compound	case	functional	remark	result
hydroxylated α-Al2O3(0001), with 15.3 bridging OH per nm²	adsorbed product of the step O-H* + AlMe2Cl → O-AlMeCl* + CH4, coverage 0.73 per nm²	r2SCAN on r2SCAN+rVV10 geometries	the product may have lower forms	E_vac(with adsorbate) − E_vac(without adsorbate) 1.15 eV
H-terminated Si(100)-(2×1) (one H per dimer atom)	etch step (*O)(*Si)(*SiH)SiF + HF(g) + H2O(g) → (*O)(*SiH)SiF2 + *SiH + H2O(g) (HF breaking the Si-Si back bond, with H2O as the proton's relay; O inserted in one of its back bonds), 1.18 nm² surface cell	r2SCAN+rVV10	the saddle covers only a later part of the step	change Δp in the outward component of the cell's electric dipole moment from the starting surface to the activated complex 0.23 e Å; TS Hirshfeld charge (reacting F atom) -0.14 e; TS Hirshfeld charge (reacting O atom) -0.07 e
amorphous InGaZnO4 with a low mass density of 5.53 g cm⁻³	H atom (neighbours Zn at 1.69 Å (which has 2 O), Zn at 1.71 Å (3 O); nearest O at 2.82 and 3.01 Å) at an O vacancy holding two H (charge 0; as two H on metals; the missing O was bonded to 1 Ga and 2 Zn; nearest metals Zn at 1.7 Å, Ga at 2.2 Å, Zn at 2.6 Å, Zn at 3.3 Å and Ga at 3.7 Å)	LAK on r2SCAN geometries	such values missed their lab check, which had only other elements; a learned potential made the glass; includes a lasting rearrangement of the glass	electric quadrupole coupling constant C_Q of the ²H nucleus 0.056 MHz; asymmetry η_Q of the quadrupole coupling tensor 0.47
wurtzite ZnO with Mg on 50% of the cation sites	(0001) film at 0% biaxial strain, one quasi-random Zn24Mg24O48 cell, single domain	r2SCAN+rVV10	this method missed its lab check	d33,f (clamped film, out-of-plane) 8.47 pm/V